Calculated properties

crystal, symmetry, case, theory, remark, result
alpha-quartz SiO2, P3221, "vanadium (V, which isn't a vacancy) on Si's site, charge +1, atom: Si with 4 O at 1.60 to 1.68 Å, 3.2 Å from the defect", r²SCAN, -, Bader charge of Si (ground state) 3.22 e; change in the Bader charge of Si (from the perfect crystal) -0.01 e
"fluorinated bixbyite Y2O3(111), with 3.1 bridging F per nm²", -, "etch step *YF2 + *O + HF(g) + H2O(g) → *YF2-F + *O-H + H2O(g) (HF splitting its H-F bond over YF2 and O, with H2O as the proton's relay), 1.94 nm² cell", RPBE//r2SCAN+rVV10, not checked against measurements, "co-adsorption energy of both molecules before reaction (negative if bound) -1.17 eV; reaction energy (from the separated reactants to the separated products) -1.13 eV; reaction energy (from the separated reactants to the separated products, at the best site found) -1.12 eV; reaction energy (from the separated reactants to the adsorbed products, before desorption) -1.71 eV; desorption energy of the gaseous product 0.58 eV"
ZrCl2(NCO) + Cl⁺ + 2e⁻ channel in the electron ionization of gas-phase ZrCl3(NCO), -, -, r2SCAN-D4//ωB97X-D3(BJ), not checked against measurements, thermochemical threshold energy at 0 K 18.02 eV
amorphous HfO2 with 6.7×10¹⁴ OH/cm², -, "reaction O-[C5H13O2Si]* + Hf(OtBu)4 → O-Hf(OtBu)3* + [C5H13O2Si]OtBu* (Hf(OtBu)4 = tetrakis(tert-butoxo)hafnium) at a full inhibitor layer of trimethoxy(propyl)silane (bound by Si(nPr)(OMe)3 + H* → SiC5H13O2* + CH4O; 2.5 per nm²), less one molecule per cell,, 1.19 nm² surface unit cell", ωB97M-V//r2SCAN+rVV10, not checked against measurements; one patch of a glass that a learned potential made, reaction energy (from the separated reactants to the adsorbed products) -0.12 eV
electron-impact fragmentation of TeO2F gas into the cation TeO2⁺ and the atomic anion F⁻, -, -, CCSD(T)//ωB97X-D3(BJ), not checked against measurements; spin-contaminated, thermochemical threshold energy at 0 K 9.91 eV
the reaction CHNH* → HCN* + H* on Al/Rh-terminated RhAl(110), -, -, harmonic transition-state theory on RPBE//rev-vdW-DF2, further bonds break past the saddle, "log10 of the forward rate constant in s⁻¹ (200 °C) 2.0; log10 of the forward rate constant in s⁻¹ (300 °C) 4.2; log10 of the forward rate constant in s⁻¹ (400 °C) 5.7; log10 of the backward rate constant in s⁻¹ (300 °C, per site at unit coverages) 4.2"
trigonal Al3Ni2, #164, "H bound to the Al vacancy, lowest-energy Al site, H coordinated by 1 Ni, vacancy formation energy included, H referenced to H2 gas and Al to the pure element", r²SCAN, not checked against measurements, solution energy (without zero-point energy) 2.78 eV; solution energy (with zero-point energy) 2.80 eV
"In/Ta-codoped HfO2 in the antipolar Pbca phase, 12.5 cation% In and 12.5 cation% Ta", -, "zero pressure, one Hf24In4Ta4O64 SQS", r2SCAN+rVV10, not checked against measurements, calculated band gap (counting any defect levels) 4.09 eV
single Ag adatom at a close-packed step on vicinal W(110), -, -, r2SCAN+rVV10, this method missed its lab check on barriers; the slab's magnetism may be an artefact, hopping barrier on the upper terrace 0.201 eV; hopping barrier along the step's foot 0.235 eV; Ehrlich-Schwoebel barrier by a hop (descent saddle less terrace saddle) 0.248 eV
gas-phase reaction Ag(hfac)(NCMe) → Ag(hfac) + MeCN, -, "NCMe: acetonitrile, hfac: hexafluoroacetylacetonato", PBE0-D3(BJ), not checked against measurements, bond dissociation enthalpy at 298 K 99.5 kJ/mol; reaction entropy at 298 K and 1 bar 121 J/(mol K)
amorphous Al2O3 on amorphous InGaZn4O7, -, O atom (bonded to 2 Al at 1.73 to 1.78 Å and 1 Zn at 2.10 Å; 2.6 Å from the defect's centre; 0.2 Å into the amorphous InGaZn4O7 from the interface) at C on O's site with added H (charge -1; 1.6 Å into the amorphous InGaZn4O7 from the interface) in a stack, PBEsol ΔSCF on HSE06 geometries, atoms' shifts narrowly missed their lab check; one small model of the interface; a lower structure may be missing, core-level O 1s binding-energy shift (relative to the same atom without the defect) -0.60 eV; initial-state part of the O 1s shift (relative to the same atom without the defect) -0.48 eV; final-state (screening) part of the O 1s shift (relative to the same atom without the defect) -0.12 eV
"InGaZnO4 (amorphous, quench rate = 3 K/ps)", -, "In atom (bonded to 5 O at 2.11 to 2.35 Å), defect-free quenched configuration #1", r²SCAN, "such values missed their lab check, which had only other elements; a learned potential made the glass", quadrupole coupling C_Q of ¹¹⁵In -201 MHz; field-gradient asymmetry η 0.20
gaseous RhF2, -, name: rhodium difluoride, PBE0-D3(BJ)//ωB97X-D3(BJ), not checked against measurements, vertical ionization energy 10.96 eV; adiabatic ionization energy 10.69 eV; vertical electron affinity 2.31 eV; adiabatic electron affinity 2.42 eV; anion vertical detachment energy 2.67 eV
diamond cubic silicon, #227, "N–Ga complex (N_Si–Ga_Si), charge 0, C3v symmetry, local vibrational mode: the only one, 2-fold degenerate", PBEsol at r2SCAN's lattice, -, "harmonic wavenumber (64-site cell, one k-point) 558 cm-1"
bilayer of α-In2Se3 (fourfold side down) in AbBcA BcCaB stacking, -, "registry given bottom first, anions in caps", rev-vdW-DF2 with spin-orbit coupling, "not checked against measurements; rough, as the gap is nearly or fully closed; a layer's own planes slip at some shifts, so it may keep its form only by symmetry", calculated band gap 0.02 eV
"initially bare anatase TiO2(101), after replacing 1.7 O per nm² by 2 Br each", -, 1.16 nm² cell, r2SCAN+rVV10, from a provisional projection, mean ICOHP of the intact back bonds to O before the modification (surface Ti bonded to 1 Br of the added atoms) -4.33 eV; mean ICOHP of the intact back bonds to O after the modification (surface Ti bonded to 1 Br of the added atoms) -4.41 eV